First-principles data

Formula; Space group; Theory; ΔEf [eV/atom]
SbGa4P3As2; R3m; PET-OMat-S (machine-learned potential); -0.19